When a neutral N-on-Zn antisite in V2ZnN (P63/mmc) (32-atom cell) is calculated with rev-vdW-DF2, the density of states within about 0.4 eV of the Fermi level is 0.663 states/eV per atom.

We ran rSCAN on a neutral In-on-Pd antisite defect in tetragonal PdIn₂ (I4/mcm) (24-atom cell) and found that its density of states within about 0.4 eV of the Fermi level is 0.393 states/eV per atom.

When rhombohedral SrMg₂YAu₄ (R-3m) is calculated with HSE06, the density of states within about 0.4 eV of the Fermi level is 0.437 states/eV per atom.

We ran LDA on monoclinic HfZn₃AlGa₂ (C2/m) and found that its density of states within about 0.4 eV of the Fermi level is 0.302 states/eV per atom.

When substitutional Sn on the Ga site (10-fold site) in rhombohedral ScIr₂Ga₄ (R-3m) (1 in 16) is calculated with r²SCAN+rVV10, the density of states within about 0.4 eV of the Fermi level is 0.404 states/eV per atom.

We ran LDA on hexagonal Ni₂Ge (P-62m) and found that its density of states within about 0.4 eV of the Fermi level is 0.473 states/eV per atom.

When the neutral Pd vacancy in antiperovskite Co₃PdN (40-atom cell) is calculated with HSE06, the density of states within about 0.4 eV of the Fermi level is 0.167 states/eV per atom, the spin polarisation near the Fermi level is -68.66 %, the net spin moment of the cell is 47.88 μB and the largest spin moment on one atom is 2.025 μB.

We ran PBEsol on tetragonal Ta₂Pt (I4/mcm) and found that its density of states within about 0.4 eV of the Fermi level is 0.751 states/eV per atom.